| compound | symmetry | theory | volume per atom [A^3/atom] |
|---|---|---|---|
| GaNi₁₄P | P4/mmm | r²SCAN | 10.6 |